Calculated properties

Compound & Space group & Method & Remark & Formation energy referenced to the P3m1 phases of YLuO₃ and YAlO₃ [meV per atom] \\
\hline
Y3Lu2AlO9 & P31m & DFT (PBEsol) & doubtful: the cell and its end members may not have kept one structure & -59.41 \\